Within DFT (PBEsol), Ga3AlAs2Sb2 (Pmm2) is found to have an energy of formation of -0.2 eV per atom.
BaCa$_{8}$As$_{6}$ (R$\bar{3}$) was studied in WC (remark: doubtful: it includes the strain energy of another functional's geometry), where its energy of formation equals -1.1 eV per atom.
Within DFT (PBEsol), Cd$_{5}$ZnSe$_{4}$Te$_{2}$ (Cm) is found to have an energy of formation of -0.5 eV per atom.
Within PET-OMat-S (machine-learned potential), Mn$_{2}$CdSi (P4/mmm) is found to have an energy of formation of 0.0 eV per atom.
Within MS2, LaPdCuZn (R3m) (remark: doubtful: it includes the strain energy of another functional's geometry) is found to have an energy of formation of -0.5 eV per atom.
Within HSE06+D3(BJ), SiSbSe$_{3}$ (R$\bar{3}$) is found to have an energy of formation of -0.4 eV per atom.
BeZn$_{2}$Te$_{3}$ (Imm2) was studied in hybrid DFT (HSE06), where its energy of formation equals -0.6 eV per atom.
Within SevenNet-0 (machine-learned potential), In2AlN3 (Pm) is found to have an energy of formation of -0.4 eV per atom.
Within DFT (PBEsol), Y$_{2}$GeMoO$_{8}$ (I$\bar{4}$) is found to have an energy of formation of -2.7 eV per atom.
cobalt diboride (Pmmn) was studied in DFT (PBEsol), where its energy of formation equals -0.2 eV per atom.
MgCuTeF (P4/nmm) was studied in DFT (PBEsol), where its energy of formation equals -1.3 eV per atom.
Au2CuSbSe4 (I-42m) was studied in PBEsol+D3 (remark: doubtful: it includes the strain energy of another functional's geometry), where its energy of formation equals 0.0 eV per atom.
W3Mn (Cmmm) was studied in DFT (PBEsol), where its energy of formation equals 0.1 eV per atom.
Within rVV10, ZrSn3Se8 (P2/m) is found to have an energy of formation of -0.5 eV per atom.
Na$_{2}$LaBiTe$_{3}$S (Pm) was studied in hybrid DFT (HSE06) (remark: doubtful: it includes the strain energy of another functional's geometry), where its energy of formation equals -1.2 eV per atom.
Within AM05, BaSr3Pd4Ag2 (C2) is found to have an energy of formation of -0.5 eV per atom.